Calculated properties

At the r2SCAN+rVV10 level, the etch step (*O)3Si(OH) + HCl(g) → (*O)2SiCl(OH) + *OH (HCl breaking the Si-O back bond) on a-SiO2 slab carrying 1.4 free OH per nm² of surface (initial d(Si-O) = 1.62, 1.64, 1.64, 1.66 Å at the reacting Si, 1.66 Å bond broken, cell area 1.45 nm²) (remark: one patch of a glass that a learned potential made; one site of one small amorphous model; the surface is metastable, as it has a lower form) shows a ΔE_ZPE of adsorption into the pre-reaction state of 0.06 eV.